DFT results

formula, space group, functional, formation energy [eV per atom]
Sr3Mg2Au2Te2, R-3m, r2SCAN+rVV10, -1.2
SrLu2Pd3, P4/mmm, r2SCAN, -0.8
Ba4ZrB9N9F12, C2, r2SCAN, -2.7
Ac2Se, P4/nmm, PBE, -1.2
RbYMo2O8, Pbcn, r2SCAN, -2.6
BaAsS3, P2_1/c, r2SCAN+rVV10, -1.2
211 MAX phase Ta2AlC, -, r2SCAN, -0.6
AgCuSe (copper silver selenide), Cmcm, HSE06, -0.2
Y2Be9Al8, R-3m, r2SCAN, -0.1
LiAu2, Immm, r2SCAN, -0.4
SrCaZnBiAs, Ima2, HSE06, -0.9
Re3BeAlSi4, Imm2, HSE06, -0.5
WO2F2 (tungsten difluoride dioxide), Fmm2, r2SCAN, -2.6
Sr19V12O49, P3, r2SCAN, -3.1
AgS2, Pa-3, PBEsol, -0.1
Cu3PoS3Cl, R3m, HSE06, -0.3